Compound  Symmetry  System  Method  EA [eV]
trirutile WV2O6  -  (100)-oriented surface, film 4.6 angstroms in thickness  HSE12s  4.61
Ge3As2P  #12  free-standing 2D crystal, 2-layer slab  r²SCAN+rVV10  3.97
HgZnO2  #166  (11-20)-oriented surface, film 8.0 angstroms in thickness  HSE06 hybrid DFT  3.71
Na2Li2HfO4  C2/m  (001) surface, 18.4 Å film  vdW-DF2  1.29
Mg2RuH6  #225  (111)-oriented surface, film 3.8 angstroms in thickness  BLYP  1.59
TiGeN2O  Cc  (010) surface, 12.0 Å film  TM  3.24
Be2ZnSe3  #9  (010)-oriented surface, film 16.9 angstroms in thickness  HSEsol  3.12
Cs2RbMnO4  #44  (100)-oriented surface, film 15.7 angstroms in thickness  HISS  1.51